{"compound": "CdMgZn4O6", "space_group": "Cm", "method": "MACE-MPA-0+D3(BJ) (machine-learned potential)", "bulk modulus [GPa]": 124}
{"compound": "monoclinic cadmium diarsenide", "space_group": "P2_1/c", "system": "(001) facet, 4.1 Å film", "method": "DFT (r2SCAN)", "electron affinity [eV]": 4.53}
{"compound": "hexagonal Sn3InAu2", "space_group": "P-6m2", "system": "zinc incorporated on the gold sublattice (ZnAu) (next to 1 Au, 1 In and 6 Sn), 1 in 12", "method": "DFT (r2SCAN)", "lattice constant a [Å]": 4.383, "lattice constant c [Å]": 17.95, "mean distance from the doped site to its 8 nearest neighbours [Å]": 2.837, "change in volume per atom [%]": -0.402}
{"compound": "monoclinic Sn4Au3", "space_group": "C2/m", "system": "(100) facet, 3.8 Å film", "method": "DFT (PBEsol)", "work function [eV]": 4.52}
{"compound": "Ni3In", "space_group": "P63/mmc", "system": "Sb substituting for In, 1 in 6", "method": "DFT (PBEsol)", "density of states within about 0.4 eV of the Fermi level [states/eV per atom]": 1.192, "largest spin moment on one atom [μB]": 0.000}
{"compound": "Pt3Au", "space_group": "P4/mmm", "system": "In substituting for Au, 25% In", "method": "MS0", "remark": "doubtful", "density of states within about 0.4 eV of the Fermi level [states/eV per atom]": 1.051}
{"compound": "orthorhombic Ti3Ba4O10", "space_group": "Fmm2", "system": "hydrogen incorporated on the oxygen sublattice (HO) (site 2 of 4), 1 in 20", "method": "DD-RSH-CAM", "calculated gap between filled and empty levels [eV]": 0.000}
{"compound": "Cr3Si-type PtNb3", "method": "DFT (PBEsol)", "density of states within about 0.4 eV of the Fermi level [states/eV per atom]": 1.094}
{"compound": "NbSiC2", "space_group": "Pmn21", "method": "hybrid DFT (HSE06)", "remark": "doubtful: it includes the strain energy of another functional's geometry", "energy of formation [eV per atom]": 0.09}
{"compound": "tetragonal Pd7Ti", "space_group": "I4/mmm", "method": "N12", "calculated band gap [eV]": 0.00}
{"compound": "hexagonal Al5InBa5", "space_group": "P-6m2", "method": "DFT (r2SCAN)", "density of states within about 0.4 eV of the Fermi level [states/eV per atom]": 0.617}
{"compound": "tetragonal Al3AgNi", "space_group": "I4mm", "system": "indium incorporated on the aluminum sublattice (InAl) (next to 4 Ag and 8 Al), 1 in 15", "method": "DFT (LDA)", "density of states within about 0.4 eV of the Fermi level [states/eV per atom]": 0.415}
{"compound": "trigonal ZrHfS2Se2", "space_group": "P3m1", "system": "iodine incorporated on the selenium sublattice (ISe) (site 4 of 4), 1 in 16", "method": "vdW-DF2", "remark": "doubtful", "net spin moment of the cell [μB]": 0.284, "largest spin moment on one atom [μB]": 0.058}
{"compound": "orthorhombic barium orthosilicate", "system": "iron incorporated on the silicon sublattice (FeSi), 1 in 4", "method": "MN15", "calculated widest gap near the Fermi level [eV]": 4.271, "calculated gap between filled and empty levels [eV]": 4.271, "net spin moment of the cell [μB]": 4, "largest spin moment on one atom [μB]": 3.152}
{"compound": "monoclinic TiZr2S3Se3", "space_group": "Cm", "system": "sheet, 1 layer", "method": "r2SCAN+rVV10+SOC", "calculated band gap [eV]": 0.44}
{"compound": "tetragonal AuMoV2", "space_group": "P4/mmm", "system": "(110) facet, 11.0 Å film", "method": "vdW-DF3-opt1", "work function [eV]": 4.85}
{"compound": "cubic zirconium carbide", "system": "lithium incorporated on the zirconium sublattice (LiZr), 1 in 16", "method": "DFT (r2SCAN)", "density of states within about 0.4 eV of the Fermi level [states/eV per atom]": 0.259}
{"compound": "monoclinic Ga2Y6SeS11", "space_group": "Cm", "method": "DFT (PBEsol)", "remark": "doubtful", "mean electron mass [electron masses]": 0.57}
{"compound": "tetragonal AlPd5Nb", "space_group": "P4/mmm", "system": "neutral aluminum monovacancy (VAl), 28-atom cell", "method": "DFT (r2SCAN)", "density of states within about 0.4 eV of the Fermi level [states/eV per atom]": 0.238}
{"compound": "trigonal InGeO3", "space_group": "P-31m", "system": "(10-10) facet, 18.5 Å film", "method": "hybrid DFT (HSE06)", "ionization potential [eV]": 6.22}
{"compound": "Zr2Pt2SnSi", "space_group": "R3m", "method": "DFT (r2SCAN)", "shear modulus (Hill average) [GPa]": 69.29, "Young's modulus (Hill average) [GPa]": 180.8, "elastic constant C11 [GPa]": 251.0, "elastic constant C12 [GPa]": 109.3, "elastic constant C13 [GPa]": 101.3, "elastic constant C33 [GPa]": 262.1}
{"compound": "CoPt4Ni4", "space_group": "I4/mmm", "system": "Ag substituting for Ni, 1 in 12", "method": "HSE12", "remark": "doubtful: the cells may be in different spin or electronic states, so their differences needn't come from the stated change", "density of states within about 0.4 eV of the Fermi level [states/eV per atom]": 0.329, "spin polarisation near the Fermi level [%]": -18.71, "net spin moment of the cell [μB]": 23.29}
{"compound": "orthorhombic PtSiS", "space_group": "Pca2_1", "method": "hybrid DFT (HSE06)", "calculated band gap [eV]": 1.92}
{"compound": "trigonal Pt5S4Se3Te3", "space_group": "P3m1", "system": "neutral tellurium on the sulfur site (TeS) (site 3 of 4), 45-atom cell", "method": "HSEsol", "density of states within about 0.4 eV of the Fermi level [states/eV per atom]": 0.171}